DFT results

Task: estimate the PBEsol on r2SCAN geometries result for the recoil ejection of HfCl from the surface of initially bare amorphous HfO2, with O replaced by 2 Cl at 0.8 per nm² (kick along the outward normal to the group HfCl as a whole with ligands that it shared with its neighbours, which has 5 Hf-O and 1 Cl-Hf bonds to the surface and whose Hf lies 1.50 Å below the highest atom, 1.19 nm² cell at 0 K) (remark: not checked against measurements; a learned potential made the glass).
Answer: unrelaxed removal energy of neutral HfCl (all atoms fixed) 20.64 eV